DFT results

PET-MAD-S 1.6 (machine-learned potential) predicts that neutral Al_Ti (site 5 of 5) in titanium aluminide (P3m1) (Al-rich case, periodic cell with 40 atoms) has an E_form of -0.40 eV.